Calculations on La₂Au₂AlInGa₄ [Pmm2, orthorhombic] with GGA-PBEsol yield a DOS near EF (about ±0.2 eV) of 0.275 states/eV per atom, a Hill-averaged shear modulus GH of 43.37 GPa, a Young's modulus (Voigt–Reuss–Hill average) of 111.8 GPa, a Poisson's ratio (Voigt–Reuss–Hill average) of 0.289, an aggregate compressional wave velocity VP of 4.099 km s⁻¹ and an aggregate shear-wave velocity VS of 2.232 km s⁻¹.